Simulation summary

Q: What does r2SCAN give for a neutral nitrogen monovacancy (V$_{\mathrm{N}}$) in gamma-Nb$_{4}$N$_{3}$ (I4/mmm) (Wyck. 4d, frac. coords [0, 0.5, 0.25], N-rich regime)?
A: The defect formation energy is 2.47 eV.

Q: What does r2SCAN give for the (111) surface of Fe13Ge3 (Pm-3m) (ending in Fe (out of 4 Fe) over 3 Fe (out of 4 Fe) and 4 Fe)?
A: The work function is 4.07 eV.